First-principles data

Crystal	Case	Functional	Remark	Core-level Ge 3d5/2 binding energy (from the vacuum level of the adsorbate-free surface, calibrated to one measured line) [eV]	Core-level Ge 3d5/2 binding-energy shift (relative to the substrate's own line) [eV]	Initial-state part of the Ge 3d5/2 shift (relative to the substrate's own line) [eV]	Final-state (screening) part of the Ge 3d5/2 shift (relative to the substrate's own line) [eV]
unpassivated germanium (100) in the p(2×2) tilted-dimer structure	surface Ge atom (bonded to 3 Ge, and to C of the adsorbate; 0.6 Å below the adsorbate-free surface's top heavy atom) beside intact adsorbed pyrrole, at a coverage of 0.78/nm²	r2SCAN ΔSCF on r2SCAN+rVV10 geometries	a 3p hole stands in for the 3d one	34.07	0.27	0.23	0.04